- USnSe3 in P21/m, 119Sn Mössbauer spectrum: r2SCAN+rVV10 isomeric shift of Sn referred to CaSnO$_3$ or SnO$_2$ 3.57 mm/s, nuclear quadrupole splitting of Sn 0.71 mm/s, zz component of the Sn electric-field-gradient tensor in its principal axis system -8.55 ×10²¹ V/m², EFG asymmetry parameter η at the Sn site 0.11
- CoRhScSn in F$\bar{4}$3m, No. 216: r2SCAN meta-GGA cell volume per atom 15.9 A^3/atom